HSE06 hybrid DFT gives a gallium substitutional on platinum in rhombohedral PtCoO₂ (R3̄m) (1 in 7) a substitution energy of -1.4 eV.
HSE06 hybrid DFT predicts that the (100) surface of Fe5Co3 (I4/mmm) (5.9 Å film) has a calculated electronic band gap of 0.0 eV.